Computed values

acetic acid adsorbed on a free monolayer of MoS2, coverage 0.72 per nm², intact / RPA@PBEsol//r2SCAN+rVV10 (remark: not checked against measurements) / adsorption energy (negative if bound): -0.24 eV